[DFT (PBEsol)] Cu3AsSe4 [I-42m], +1.5% (110) biaxial strain: V/N = 21 Å^3/atom
[SCAN] InBN2 [R3m]: V/N = 11 Å^3/atom